Calculated properties

(OH + H)/Ge(100)-(2×1) (one pair per dimer, all OH on one side of the row), W atom (in F5W; bonded to 5 F, and to O of the surface) of the adsorbed product of the step O-H* + WF6 → O-WF5* + HF, adsorbed at a surface density of 0.78 × 10¹⁴ per cm² by r2SCAN ΔSCF on r2SCAN+rVV10 geometries (remark: not checked against measurements; the product may have lower forms; less sure for a transition metal in a compound) → W 4f7/2 binding-energy shift excluding final-state relaxation, relative to W coordinated to 6 F in gaseous WF₆ -1.67 eV